First-principles data

| compound | space group | system | functional | remark | highest single-atom vibrational wavenumber with all other atoms frozen [cm-1] | single-atom vibrational frequency along the axis of intermediate stiffness with all other atoms frozen [cm-1] | Einstein wavenumber along the softest principal axis (all other atoms fixed) [cm-1] |
|---|---|---|---|---|---|---|---|
| alpha-quartz SiO2 | P3221 | Ge on Si's site next to interstitial O, charge -2, C1 symmetry, atom: the defect's O, with 1 Si and 1 Ge as neighbours | r2SCAN | - | 736 | 638 | 276 |
| 4H-SiC | - | complex formed by germanium incorporated on the silicon sublattice and a carbon-on-silicon antisite defect, 4H polytype, charge 0, Cs symmetry, atom: the defect's C, with 4 C as neighbours | r2SCAN | - | 708 | 693 | 687 |
| monoclinic HfO2 | P21/c | Si on Hf's site next to Sn on Hf's site, charge -2, C1 symmetry, atom: the defect's Si, with 4 O as neighbours | r2SCAN | the structure may be metastable in r2SCAN | 621 | 596 | 556 |